* Hf5N5O2 [C2/m], -0.5% uniaxial strain along [010]: MACE-MPA-0 (machine-learned potential) volume per atom 11.6 Å³/atom
* Zr2Mo2C3Si [P6_3mc]: PET-MAD-S 1.6 (machine-learned potential) volume per atom 12.9 Å³/atom